DFT results

Formula & System & Theory & Remark & Result \\
\hline
amorphous gallium-zinc oxide (5:1 Ga:Zn) & Ga atom (bonded to 5 O; 3.93 Å from the defect) at an O vacancy holding two H (charge 0; as two H on metals; the missing O was bonded to 3 Ga; nearest metals Ga at 1.6 Å, Ga at 2.0 Å, Ga at 2.1 Å, Ga at 3.5 Å and Ga at 3.5 Å) & HSE06 on r²SCAN geometries & such values missed their lab check; a learned potential made the glass; the sign means little, as η is near 1 & C_Q (e²qQ/h) of ⁷¹Ga -15.7 MHz \\
gas-phase dissociative electron attachment e⁻ + ZnCl(dmae) → Zn(dmae)⁻ (rearranged) + Cl & dmae: 2-dimethylaminoethoxo & r²SCAN-D4//ωB97X-D3(BJ) & not checked against measurements & thermochemical threshold E$_{th}$(0 K) 3.51 eV \\
bond scission of adsorbed CH$_{2}$CH(CH$_{2}$)O that gives CH$_{2}$CHCH$_{2}$* and O* on iridium (111) & - & optB88-vdW//rev-vdW-DF2 & not checked against measurements & reaction energy with each species adsorbed separately -0.37 eV \\
atomic O adsorbed on hydroxylated monoclinic ZrO2(-111), with 2.3 terminal OH, 2.3 bridging OH and 2.3 H2O per nm² & coverage of 0.75 nm⁻² & rev-vdW-DF2//r²SCAN+rVV10 & not checked against measurements & adsorption energy (negative if bound) -2.87 eV; adsorption energy referenced to half a gas-phase O$_{2}$ molecule 0.21 eV \\